Computed values

DFT (r2SCAN) predicts that a neutral Zr vacancy in Zr2RuGa3 (space group P63/mmc) (36-atom cell, from the pure elements) has a formation energy of 2.08 eV.
DFT-PBEsol gives a neutral Ge vacancy in Ca3AuIn3Ge2 (space group P31m) (27-atom cell, from the pure elements) a formation energy of 1.28 eV.
r²SCAN+SOC predicts that a neutral La vacancy (V_{La}) (8-fold site) in tetragonal Mg3La4Ag intermetallic (space group P4/mmm) (32-atom cell, from the pure elements) (remark: doubtful: it includes the strain energy of another functional's geometry) has a formation energy of 1.74 eV.
hybrid DFT (HSE06) gives neutral interstitial Ag (Ag_{i}) in monoclinic Ag2Te3Mo3O16 (space group C2) (24-atom cell, from the pure elements) (remark: doubtful: it includes the strain energy of another functional's geometry) a formation energy of 2.41 eV.
r²SCAN+SOC gives a neutral Ti vacancy (V_{Ti}) (next to 6 Si, 2 Ti and 4 W) in orthorhombic W2TiMoSi4 (tungsten titanium molybdenum silicide) (space group Pmm2) (32-atom cell, from the pure elements) a formation energy of 2.18 eV.
SevenNet-l3i5 (machine-learned potential) predicts that a neutral Ag vacancy (site 4 of 7) in AuAg12Sn3 (space group Amm2) (32-atom cell, from the pure elements) has a formation energy of 0.43 eV.
DFT (r2SCAN) gives a neutral Nb vacancy (V_{Nb}) (next to 3 Nb and 5 W) in cubic Nb11W5 intermetallic (space group Pm-3m) (32-atom cell, W-rich) a formation energy of 3.91 eV.
hybrid DFT (HSE06) gives a neutral S vacancy (V_{S}) in tetragonal Hg2SSe (space group I-42d) (32-atom cell, from the pure elements) (remark: doubtful: it includes the strain energy of another functional's geometry) a formation energy of 2.29 eV.
DFT-PBEsol predicts that a neutral Sr interstitial in Ba5Sr2Au2 (space group P-3m1) (36-atom cell, from the pure elements) (remark: doubtful: the cell, or its vacuum, may be too small for this result) has a formation energy of 0.98 eV.
PET-MAD-S 1.6 (machine-learned potential) gives a neutral Nb vacancy (V_{Nb}) in hexagonal LuNbN2 (lutetium niobium nitride) (space group P6_3/mmc) (32-atom cell, from the pure elements) a formation energy of 4.78 eV.
DFT (r2SCAN) gives neutral Bi on the Mg site (Bi_{Mg}) in tetragonal Mg2BiO4 (magnesium bismuth oxide) (space group I4_1/amd) (28-atom cell, from the pure elements) (remark: doubtful) a formation energy of 4.38 eV.
HSE06+D3(BJ) gives a neutral Te vacancy (V_{Te}) (6-fold site) in monoclinic Bi2Sb2Se3Te3 (space group C2/m) (30-atom cell, from the pure elements) (remark: doubtful: it includes the strain energy of another functional's geometry) a formation energy of 2.63 eV.
DFT (LDA) gives a neutral Au vacancy (V_{Au}) (next to 6 In and 3 Y) in trigonal YAuIn intermetallic (space group P31m) (27-atom cell, from the pure elements) (remark: doubtful: it includes the strain energy of another functional's geometry) a formation energy of 1.90 eV.
r²SCAN+rVV10 predicts that a neutral Zn vacancy (V_{Zn}) (site 2 of 2) in orthorhombic CdZn2Te3 (cadmium zinc telluride) (space group C222_1) (24-atom cell, from the pure elements) has a formation energy of 2.63 eV.
rev-vdW-DF2 predicts that a neutral N vacancy in Hf2Ti2C3N (space group R-3m) (32-atom cell, from the pure elements) (remark: doubtful: it includes the strain energy of another functional's geometry) has a formation energy of 3.08 eV.
DFT-PBEsol gives a neutral interstitial O atom (O_{i}) in monoclinic HfTi4MoN6 (hafnium titanium molybdenum nitride) (space group C2/m) (36-atom cell, from the pure elements) a formation energy of 1.09 eV.
DFT-PBEsol predicts that neutral N on the C site (N_{C}) (site 2 of 2) in monoclinic Ta4WC2N3 (space group Cm) (30-atom cell, from the pure elements) has a formation energy of -1.91 eV.
r²SCAN+rVV10 predicts that a neutral Ni vacancy (V_{Ni}) in rhombohedral MnNi2Al4 intermetallic (space group R-3m) (28-atom cell, from the pure elements) has a formation energy of 2.43 eV.
hybrid DFT (HSE06) gives a neutral C vacancy (site 2 of 2) in Sc3TaNb2C6 (space group C2/m) (36-atom cell, from the pure elements) (remark: doubtful: it includes the strain energy of another functional's geometry) a formation energy of 0.56 eV.
vdW-DF2 gives neutral Rh on the Pd site (Rh_{Pd}) in tetragonal RhPdZnGa intermetallic (space group P4mm) (32-atom cell, from the pure elements) (remark: doubtful: it includes the strain energy of another functional's geometry) a formation energy of -0.41 eV.
DFT-PBEsol predicts that a neutral Sr vacancy (V_{Sr}) in tetragonal SrCaIr2Si2 (strontium calcium iridium silicide) (space group P4mm) (24-atom cell, from the pure elements) has a formation energy of 2.39 eV.
DFT (r2SCAN) gives a neutral Pt-on-Co antisite in NbCo4Pt (space group F-43m) (24-atom cell, from the pure elements) a formation energy of 0.03 eV.
r²SCAN+rVV10 gives a neutral interstitial B atom (B_{i}) in cubic Mn3AuN (manganese gold nitride) (space group Pm-3m) (35-atom cell, from the pure elements) (remark: not the ground state; doubtful: it includes the strain energy of another functional's geometry) a formation energy of 1.40 eV.
rVV10 predicts that a neutral S vacancy (V_{S}) (site 7 of 8) in trigonal SnNb2MoS8 (tin niobium molybdenum sulfide) (space group P3m1) (36-atom cell, from the pure elements) has a formation energy of 3.07 eV.
hybrid DFT (HSE06) gives neutral Pd on the Bi site (Pd_{Bi}) in rhombohedral Ca2Pd3Bi intermetallic (space group R-3m) (24-atom cell, from the pure elements) (remark: doubtful: it includes the strain energy of another functional's geometry) a formation energy of -0.40 eV.
DFT (r2SCAN) gives a neutral P vacancy (next to 6 Ti) in ZrTi3Sb2P2 (space group P3m1) (32-atom cell, from the pure elements) a formation energy of 4.74 eV.
rev-vdW-DF2 gives a neutral Nb vacancy (V_{Nb}) (site 4 of 4) in rhombohedral Nb4MoS10 (niobium molybdenum sulfide) (space group R3m) (45-atom cell, from the pure elements) (remark: doubtful: it includes the strain energy of another functional's geometry) a formation energy of 5.63 eV.
SCAN gives a neutral Pd vacancy (V_{Pd}) in tetragonal CaPtPdGa2 intermetallic (space group I-4m2) (25-atom cell, from the pure elements) (remark: doubtful: it includes the strain energy of another functional's geometry) a formation energy of 1.22 eV.
SevenNet-0 (machine-learned potential) gives a neutral Ti vacancy (6-fold site) in Ti4SnN2O (space group P-6m2) (32-atom cell, from the pure elements) a formation energy of 1.71 eV.
DFT-PBEsol predicts that a neutral Nb-on-Pt antisite (site 2 of 4) in Zr2NbPt9 (space group P4/mmm) (24-atom cell, from the pure elements) has a formation energy of 1.33 eV.
PET-OMat-S (machine-learned potential) gives a neutral Ge vacancy (V_{Ge}) in hexagonal Ti3Ir2Ge3 (titanium iridium germanide) (space group P-62m) (24-atom cell, from the pure elements) a formation energy of 2.03 eV.
DFT (r2SCAN) gives a neutral As vacancy (V_{As}) (site 4 of 5) in triclinic In5GaNAs5 (space group P1) (24-atom cell, from the pure elements) a formation energy of 2.42 eV.